formula	space group	theory	remark	ΔEf [eV per atom]
VNbCN	R3m	DFT-PBEsol	doubtful: it includes the strain energy of another functional's geometry	-0.87
ordered Hf0.75Zr0.25O2	I-42m	DFT-r2SCAN	-	-3.75